Computed values

When LaYO3 (space group #12) is calculated with r²SCAN (remark: doubtful), the electron effective mass is 1.14 m_e. We ran PBE on ZrSiC2 (space group P3m1) (remark: doubtful) and found that its electron effective mass is 0.52 m_e. When ordered In0.6Al0.4As (space group #8) is calculated with LDA (remark: doubtful: the gap is so narrow that the bands may be inverted), the electron effective mass is 0.03 m_e. We ran rVV10 on ScPbPBr2 (space group #187) (remark: doubtful) and found that its electron effective mass is 0.32 m_e. We ran PBE on TiBrCl (space group #70) (remark: doubtful) and found that its electron effective mass is 1.69 m_e. In the lab, TiO2 (anatase, I41/amd) shows an electron mass of 1 m_e (smallest effective mass, slightly oxygen-deficient). When TiO2-II (space group #60) is calculated with GFN1-xTB (tight binding) (remark: doubtful), the electron effective mass is 4.25 m_e. We ran r²SCAN on LaYNb2O8 (space group #5) (remark: doubtful) and found that its electron effective mass is 1.36 m_e. When ordered Ga0.25Al0.75N (space group #215) (+1.6% equibiaxial strain in (001), other strain components zero) is calculated with PBEsol, the electron effective mass is 0.40 m_e. We ran PBEsol on ScGa2BP4 (space group #6) and found that its electron effective mass is 0.47 m_e. We ran PBE+D3(BJ) on 2H-AlP and found that its electron effective mass is 0.32 m_e. When GeSiO4 (space group P21) (+0.8% uniaxial strain along [001]) is calculated with mBJ, the electron effective mass is 0.74 m_e. We ran PBE on a sheet of Mo2S3Se (+2% biaxial strain in its plane) and found that its electron effective mass is 0.44 m_e. We ran r²SCAN on SnSi5 (space group #156) (remark: doubtful: the gap is so narrow that the bands may be inverted) and found that its electron effective mass is 0.28 m_e. We ran PBE on a freestanding sheet of Bi2BrICl4 (biaxial strain ε_∥ = +1.5%) and found that its electron effective mass is 0.73 m_e. When In5Ga3Se5S3 (space group Pm) is calculated with PBE+D3(BJ), the electron effective mass is 0.11 m_e. When LiAsF6 (space group #148) ((10-10)-plane biaxial strain: +3%) is calculated with PBE, the electron effective mass is 1.25 m_e. When MnN2O6 (space group #205) (uniaxial [111] strain of +2%) is calculated with PBEsol (remark: doubtful), the electron effective mass is 2.90 m_e. We ran PBEsol on Pd3Nb2Se8 (space group #55) ((001)-plane biaxial strain: -1%) and found that its electron effective mass is 0.53 m_e. When BaMgTi2O6 (space group Pmm2) is calculated with PBEsol (remark: doubtful), the electron effective mass is 0.99 m_e. In the lab, Si3N4 (amorphous) shows an electron mass of 0.5 m_e (film, approximate value). When beta-Si3N4 (space group P63/m) (-2% uniaxial strain along [1-100]) is calculated with r²SCAN, the electron effective mass is 0.49 m_e. We ran PBEsol on rutile HfO2 and found that its electron effective mass is 0.73 m_e. We ran r2SCAN+D3(BJ) on Al2SeS (space group P-6m2) and found that its electron effective mass is 0.83 m_e. When ordered Ge0.5Si2.5N4 (space group #6) ((001)-plane biaxial strain: +1.5%) is calculated with PBE+D3(BJ), the electron effective mass is 0.51 m_e. When vacancy-ordered double perovskite Cs2SnCl6 (space group #225) ((110)-plane biaxial strain: -2%) is calculated with PBE, the electron effective mass is 0.66 m_e. We ran PBEsol on NaTlSb2S4 (space group C2/m) (remark: doubtful: the gap is so narrow that the bands may be inverted) and found that its electron effective mass is 0.20 m_e. We ran optB88-vdW on HfSn3O8 (space group #121) (at a pressure of 2.5 GPa) and found that its electron effective mass is 0.24 m_e. When Zn4SSe2Te (space group P3m1) (+0.8% biaxial strain in the (0001) plane) is calculated with PBEsol+D3(BJ), the electron effective mass is 0.12 m_e. We ran RPBE+D3 on a freestanding sheet of ZnSnBr6 (biaxial strain ε_∥ = +4%) (remark: doubtful: the differences between the cells may be largely numerical noise or rounding) and found that its electron effective mass is 1.27 m_e. When NaZnF3 (space group Pnma) (-1.5% biaxial strain in the (001) plane) is calculated with r²SCAN, the electron effective mass is 0.50 m_e. When a freestanding sheet of ScGeBiSe4 is calculated with PBEsol, the electron effective mass is 0.23 m_e. We ran PBE on BeZnS2 (space group #156) (remark: doubtful) and found that its electron effective mass is 0.25 m_e. We ran PBEsol on Sr2HfZrO6 (space group #123) (at the lattice parameters of Sr2HfTiO6) and found that its electron effective mass is 0.46 m_e.